First-principles data

1. Al3BP3Sb (#38): OFR2 effective mass of electrons 0.37 m_e
2. Ga4NAs3 (#8): GFN1-xTB (tight binding) volume per atom 20.8 Å³ per atom